Calculated properties

Q: What does r2SCAN0 give for neutral interstitial La in hexagonal lanthanum oxide in P3̄m1, trigonal (simulation box of 30 atoms) (remark: doubtful)?
A: The M_tot per cell is 0.000 μ_B and the largest atomic spin magnetic moment is 0.000 μ_B.

Task: estimate the GGA-PBE result for a neutral Rb vacancy (12-fold site) in Rb3TaO8 in I-42m (24-atom cell).
Answer: M_tot per cell 1 μ_B and largest atomic spin magnetic moment 0.076 μ_B

Q: What does GGA-PBEsol give for a neutral H interstitial in Ge₃Si in P1̄, triclinic (simulation box of 32 atoms) (remark: doubtful)?
A: The M_tot per cell is 0.323 μ_B and the largest atomic spin magnetic moment is 0.027 μ_B.

Task: estimate the GGA-PBE result for Pb substituting for In in In2GaAlO6 in P-6m2 (1 in 6) (remark: doubtful: the moment doesn't fit the electron count, so bands are partly filled on this k-mesh).
Answer: M_tot per cell 0.694 μ_B and largest atomic spin magnetic moment 0.167 μ_B

Q: What does r²SCAN give for N-site C (next to 2 Mg and 3 Ti) in TiMgN₂ in Pnma, orthorhombic (site fraction 1/16) (remark: doubtful)?
A: The M_tot per cell is 0.333 μ_B and the largest atomic spin magnetic moment is 0.086 μ_B.

Q: What does AM05 give for a neutral vacant Ge site in hafnium germanate (HfGeO₄) in Cmmm, orthorhombic (simulation box of 48 atoms) (remark: doubtful: the moment doesn't fit the electron count, so bands are partly filled on this k-mesh)?
A: The M_tot per cell is 2.897 μ_B and the largest atomic spin magnetic moment is 0.399 μ_B.

Task: estimate the GGA-PBEsol result for Ge-site Ga in LiGeTaO₅ in C2/c, monoclinic (site fraction 1/4).
Answer: M_tot per cell 1 μ_B and largest atomic spin magnetic moment 0.179 μ_B

Task: estimate the r²SCAN result for N-site C (site 3 of 6) in AlGaN₂ in P3m1, trigonal (site fraction 1/24) (remark: doubtful).
Answer: M_tot per cell 1 μ_B

Q: What does revPBE give for a neutral vacant Zn site in ZnCdSSe in R3m, rhombohedral (simulation box of 28 atoms) (remark: doubtful: the moment doesn't fit the electron count, so bands are partly filled on this k-mesh)?
A: The M_tot per cell is 0.692 μ_B and the largest atomic spin magnetic moment is 0.125 μ_B.

Task: estimate the GGA-PBE result for In substituting for Si (site 2 of 3) in Ge3Si3N8 in Pm (1 in 6) (remark: doubtful: the moment doesn't fit the electron count, so bands are partly filled on this k-mesh).
Answer: M_tot per cell 0.695 μ_B and largest atomic spin magnetic moment 0.229 μ_B

Task: estimate the GGA-PBE result for Sc-site Cd (next to 4 S and 2 Se) in a sheet of Sc₄S₃Se₃ (site fraction 1/8) (remark: doubtful).
Answer: M_tot per cell 0.462 μ_B and largest atomic spin magnetic moment 0.049 μ_B

Task: estimate the HSE result for Se-site P in Mg₃S₂Se in P3̄m1, trigonal (site fraction 1/4) (remark: doubtful).
Answer: M_tot per cell 0.000 μ_B and largest atomic spin magnetic moment 0.000 μ_B

Q: What does r²SCAN give for neutral interstitial Pb in phoenicochroite (Pb₂CrO₅) (simulation box of 32 atoms)?
A: The M_tot per cell is 2 μ_B and the largest atomic spin magnetic moment is 0.689 μ_B.

Q: What does GGA-PBE give for Si-site B (next to 4 N) in Y₂Si₃N₄O₃ in P4̄2₁m, tetragonal (site fraction 1/12)?
A: The M_tot per cell is 1 μ_B and the largest atomic spin magnetic moment is 0.121 μ_B.

Task: estimate the BLYP result for a neutral F vacancy in AlF3 in Pm-3m (32-atom cell).
Answer: M_tot per cell 1 μ_B and largest atomic spin magnetic moment 0.344 μ_B

Q: What does GGA-PBEsol give for a neutral vacant Si site (site 2 of 8) in GeSi₂ in Cm, monoclinic (simulation box of 36 atoms) (remark: doubtful)?
A: The M_tot per cell is 0.446 μ_B and the largest atomic spin magnetic moment is 0.116 μ_B.